## initially bare monoclinic HfO2(-111), then modified (O replaced by 2 F: 5.3 per nm²), recoil ejection of HfF from the surface, kick along the outward normal to the group HfF as a whole, which has 3 Hf-O and 4 Hf-F bonds to the surface and whose Hf lies 1.86 Å below the highest atom, 1.31 nm² cell at 0 K, one trajectory after a recoil of 20.54 eV
r2SCAN molecular dynamics results
remark: may be off, as the trajectory didn't conserve energy well
greatest force pulling the HfF back: 7.80 eV/Å
rise of the HfF at the greatest force: 1.96 Å
angle of its flight from the normal (as the HfF3O comes clear): 23 degrees
kinetic energy of its lateral motion (as the HfF3O comes clear): 0.61 eV
kinetic energy of its rotation and vibration (as the HfF3O comes clear): 1.69 eV
kinetic energy of the slab (as the HfF3O comes clear): 2.24 eV

## InGaZnO4 in a low-density amorphous state at 4.75 g/cm³, 9 non-hydroxyl O atoms (those within 4 Å of the defect) at interstitial H (charge -1; as a hydroxyl; nearest metals Zn at 2.5 Å, In at 2.9 Å, Ga at 3.3 Å, Ga at 3.4 Å and Zn at 3.6 Å)
DFT-r2SCAN results
remark: not checked against measurements; a learned potential made the glass; it may ionize in a larger cell; metals trap two of the electrons, and in HSE06 such forms are almost never as stable as charge +1; without the cell's charged background, about 0.2 eV higher per unit of positive charge
mean initial-state O 1s binding-energy shift (relative to the same atoms without the defect): -0.04 eV

## 5-layer stack of WSe2 in AbA BcB CbC BcB CaC stacking, stacking listed bottom to top, anions in uppercase
HSE06 on r2SCAN+rVV10 geometries results
remark: not checked against measurements
valence band maximum relative to the vacuum above (at Γ): -5.288 eV
share of the valence band maximum on layer 1 from the bottom: 4 %
share of the valence band maximum on layer 2 from the bottom: 22 %
share of the valence band maximum on layer 3 from the bottom: 37 %
share of the valence band maximum on layer 4 from the bottom: 29 %
share of the valence band maximum on layer 5 from the bottom: 8 %

## amorphous ternary oxide containing gallium and zinc in a mole ratio of 1 to 5, O atom (bonded to 1 Ga and 3 Zn; to 1 Ga and 2 Zn without the defect; 3.54 Å from the defect) at interstitial H (charge -1; as a hydroxyl; nearest metals Ga at 2.4 Å, Zn at 2.5 Å, Zn at 2.5 Å, Zn at 2.6 Å and Zn at 3.0 Å)
DFT-r2SCAN results
remark: not checked against measurements; a learned potential made the glass; it may ionize in a larger cell; metals trap two of the electrons, and in HSE06 such forms are almost never as stable as charge +1; includes a lasting rearrangement of the glass; without the cell's charged background, about 0.2 eV higher per unit of positive charge; with the core hole its sign may differ
initial-state O 1s binding-energy shift (relative to its element's mean in the defect-free film): 0.28 eV
initial-state O 1s binding-energy shift (relative to the same atom without the defect): 0.50 eV

## Ga2O3 (amorphous), O vacancy (charge +1; the missing O was bonded to 3 Ga; nearest metals Ga at 1.7 Å, Ga at 2.0 Å, Ga at 2.3 Å, Ga at 3.1 Å and Ga at 3.6 Å)
DFT-HSE06 results
remark: not checked against measurements; a learned potential made the glass
energy relative to the mean of the two neighbouring charge states (positive if this form is never stable): 0.98 eV

## unsupported (111) nanosheet comprising 4 cationic layers of orthorhombic Pca21-Hf0.5Zr0.5O2, polar along c, Hf and Zr ordered in alternate layers, positive face carrying 1 extra OH⁻ and negative face 1 extra H⁺ per 45 Å²
r2SCAN on r2SCAN+rVV10 geometries results
remark: not checked against measurements
surface energy (mean of both faces, relative to the crystal and free H2O at 0 K): 1.01 J/m2
energy relative to the bulk monoclinic (P21/c) phase and free H2O at 0 K: 412.5 meV per cation
energy of the crystal that it was cut from relative to the bulk monoclinic (P21/c) phase: 54.6 meV per cation
energy change from the bare film (per pair of charges put on the faces, taking up H2O, negative if favorable): -2.116 eV

## aqueous oxidation of the Si-Si bond of Si(OH)-Si across the dimer of a nine-atom cage cut from Si(100) and capped with H (a cluster model of silicon) by peracetic acid, 3 more waters included explicitly, 1 mol dm⁻³ etchant, oxidation proceeds stepwise
PBE0-D3(BJ)/SMD//B3LYP-D4 results
remark: this method missed its lab check
Gibbs energy of the reactant complex relative to the separated reactants (25 °C): 8.1 kJ/mol
Gibbs energy of the intermediate relative to the separated reactants (adduct, 25 °C): 69.2 kJ/mol
Gibbs energy of the second transition state relative to the separated reactants (Si-O forms, Si-Si breaks and O-O breaks, 25 °C): 70.5 kJ/mol
Gibbs energy of the product complex relative to the separated reactants (25 °C): -474.5 kJ/mol

## gaseous ZnMe(OCH2CF3)⁺, doublet, cation of: methyl(2,2,2-trifluoroethoxo)zinc
ωB97X-D3(BJ) results
zero-point energy: 2.198 eV

## dissociation of adsorbed SiCl2I2 into SiCl2I* and I* on Si-terminated NbSi2(10-12)
rev-vdW-DF2 results
remark: the saddle is mainly another motion than the bond's breaking
Si-I distance in the transition state (breaking bond): 2.58 Å
magnitude of the transition state's imaginary frequency (rigid slab): 22 cm-1
net Bader charge on the adsorbate in the transition state: -0.11 e
zero-point correction to the forward barrier: -0.01 eV

## In on Ta's site in amorphous Ru50Ta50, mean over sites
RPBE on r2SCAN geometries results
remark: not checked against measurements; a learned potential made the glass; only 2 sites gave a value; sites were chosen for an easy hop of the host's atom
binding energy to a neighbouring Ta vacancy (positive if they attract): 0.21 eV
barrier to hop into a neighbouring Ta vacancy: 0.30 eV

## stack of MoS2, MoS2 and WS2 (bottom to top) in AbA BcB CbC stacking, atomic planes listed from the bottom, A/B/C for anions, layers strained to share one in-plane unit cell
HSE06-D3(BJ) on r2SCAN+rVV10 geometries results
remark: not checked against measurements
electrostatic potential step (vacuum above minus below): -27.3 mV
out-of-plane 2D polarization (positive upward): -0.242 pC/m

## NH* + O* → OH* + N* on Ru(10-11)
RPBE//rev-vdW-DF2 results
activation barrier from the separately adsorbed reactants: 1.44 eV

## HfO2 (Pca2₁) doped with Si at 6.25% of the cation sublattice, (111) thin film under +2% epitaxial strain, equal biaxial, one Hf30Si2O64 SQS supercell, single-domain, Cartesian 1 along the longest lattice vector of the polar cell, 3 along +P with fluorite as the zero of polarization
DFT (LDA) results
remark: not checked against measurements
piezoelectric constant d33,f of a clamped film (along its normal): -0.12 pm/V

## 2×1-reconstructed Si(100) with both atoms of each dimer terminated by one H apiece, (cyclopentadienyl)tris(dimethylamido)hafnium adsorbed, surface cell area 1.18 nm²
rev-vdW-DF2//r2SCAN+rVV10 results
remark: not checked against measurements
molecular adsorption energy (negative if bound): -0.64 eV

## O-enriched TiN(001)/monoclinic HfO2(010)/TiN(001) heterostructure (O excess of 3.7 nm⁻²), mean line of the regular O atoms 3 to 5.5 Å from the metal in the monoclinic HfO2(010) in a stack
PBEsol ΔSCF on r2SCAN geometries results
remark: one small model of the interface; the oxide's binding energies are probably too high
core-level O 1s binding energy (from the Fermi level, calibrated to one measured line): 530.91 eV

## K segregated at the Σ7 (321)[-111] symmetric tilt grain boundary in fcc Au, one solute per 0.95 nm² of boundary area
DFT-PBEsol results
remark: only its sign in r2SCAN was checked against measurements
Rice-Wang change in the work of separation per solute atom (negative if embrittling) (solute left where the cleavage finds it): -1.63 eV

## Sc-substituted wurtzite AlN (37.5% cation-site substitution), cell and ions relaxed to zero stress, single Al30Sc18N48 SQS cell
DFT-HSE06 results
remark: the same calculation in r2SCAN+rVV10 missed its lab check
optical permittivity perpendicular to c: 4.80
optical permittivity along c: 5.03

## the aqueous oxidation of the Si-Si bond of SiHF2-SiH3 (a cluster model of silicon) by peracetic acid, 3 further explicit waters, etchant at 1 mol/L, multistep oxidation
ωB97M-V/C-PCM//B3LYP-D4 results
remark: this method missed its lab check; the change with temperature is unreliable
log10 of the Eyring rate per bond in s⁻¹ (80 °C, 1 mol/L of etchant): 0.2

## rhodium aluminide in Pm-3m, No. 221, substitutional Zr on the Rh sublattice at an anti-phase boundary on (110), 1/2[1-11] shift, after a sideways translation away from the ideal geometry
PBEsol on r2SCAN geometries results
remark: not checked against measurements
segregation energy (on the site nearest the fault plane, negative if bound): -1.345 eV

## C in Fd-3m, interstitial Fe, charge -2, no free-carrier scattering, 1e20 defects/cm³
HSE06 (partly with r2SCAN force constants) + T-matrix and Boltzmann transport results
remark: the same calculation in r2SCAN missed its lab check on dopants that give free carriers; from a small supercell, whose images affect the defect strongly
lattice thermal conductivity at 200 K: 880 W/(m K)
lattice thermal conductivity at 400 K: 371 W/(m K)
lattice thermal conductivity at 600 K: 321 W/(m K)

## gas-phase reaction GaMe2F → GaMe2 + F
ωB97M(2)//PBE0-D3(BJ) results
remark: not checked against measurements
bond dissociation enthalpy at 298 K: 567.3 kJ/mol

## Al atom dissolved interstitially in amorphous HfSiO4, lowest-energy site per supercell, averaged over supercells
PBEsol on r2SCAN geometries results
remark: not checked against measurements; a learned potential made the glass; a charge between them is left out, as it didn't stay on the guest
transition level above valence band (+3/+1): 2.91 eV

## single gas-phase pair of neutral B and Na atoms, lowest electronic state found, unrestricted calculation
scalar-relativistic r2SCAN results
expectation value of S² (2 Å apart): 2.01
expectation value of S² (2.2 Å apart): 2.01

## bond scission in adsorbed SiClF yielding SiF* + Cl* on the Ni/Si termination of NiSi(010) (Miller indices for b < a < c)
r2SCAN+rVV10//rev-vdW-DF2 results
remark: the same calculation in rev-vdW-DF2 missed its lab check; the surface itself rearranges
activation barrier from the adsorbed reactant: 0.53 eV

## the gas-phase reaction Al(iPr)Cl2 → AlCl2 + iPr
a collision-limit estimate on ωB97M-V//PBE0-D3(BJ) results
remark: not checked against measurements
log10 of an upper bound on the high-pressure rate constant in s⁻¹ (200 °C): -15.3
log10 of an upper bound on the high-pressure rate constant in s⁻¹ (300 °C): -9.3
log10 of an upper bound on the high-pressure rate constant in s⁻¹ (400 °C): -5.1

## dissociative electron capture by gaseous TaF2(OH) to give TaF(OH) + F⁻
PBE0-D3(BJ)//ωB97X-D3(BJ) results
remark: not checked against measurements; a ground state's spin is unsure
thermochemical threshold energy at 0 K: 3.15 eV

## P/CoAl(110) (Al–Co-terminated surface), phosphorus coverage of 1.5 nm⁻², most stable position
rev-vdW-DF2 results
largest displacement of a host atom: 0.09 Å
strain energy of the host lattice: 0.12 eV

## a-SiO2 carrying 1.4 free OH nm⁻², reaction Si* + Hhfac(g) → Si(hfac)* + H* (on O) at a top Si atom (originally bonded to 4 O), 1.45 nm² supercell
HSE06-D3(BJ)//r2SCAN+rVV10 results
remark: not checked against measurements; a state may be metastable; one patch of a glass that a learned potential made; the site is in a strained three-membered ring; the surface is metastable, as it has a lower form
reaction energy of the ligand's uptake: -1.41 eV

## Langmuir–Hinshelwood step N(CH3)2* + N2H4* → HN(CH3)2* + NH2NH* on W(110)
rev-vdW-DF2 results
remark: not checked against measurements
reaction energy (each species adsorbed separately): -0.60 eV

## amorphous InGaZnO_x (In/Ga/Zn molar ratio 5/1/3), O atom (bonded to 2 In and 1 Zn; to 2 In, 1 Ga and 1 Zn without the defect; 2.33 Å from the defect) at an O vacancy (charge +2; the missing O was bonded to 2 In and 1 Zn; nearest metals Zn at 2.0 Å, In at 2.4 Å, In at 2.5 Å, In at 3.4 Å and In at 3.5 Å)
DFT-r2SCAN results
remark: not checked against measurements; a learned potential made the glass; without the cell's charged background, about 0.2 eV higher per unit of positive charge; with the core hole its sign may differ
initial-state O 1s binding-energy shift (relative to its element's mean in the defect-free film): -0.01 eV
initial-state O 1s binding-energy shift (relative to the same atom without the defect): -0.18 eV

## rutile SnO2 in P42/mnm, Cd on Sn's site
DD-RSH-CAM results
distance from the Cd atom to its nearest neighbour, O (charge 0): 2.14 Å
displacement of the Cd atom from the lattice site (charge 0): 0.00 Å
distance from the Cd atom to its nearest neighbour, O (charge -1): 2.16 Å
displacement of the Cd atom from the lattice site (charge -1): 0.00 Å
distance from the Cd atom to its nearest neighbour, O (charge -2): 2.21 Å
displacement of the Cd atom from the lattice site (charge -2): 0.00 Å

## gaseous [AlF3]2, name: aluminium trifluoride dimer
PBE0-D3(BJ)//ωB97X-D3(BJ) results
vertical ionization energy: 14.04 eV
adiabatic ionization energy: 13.42 eV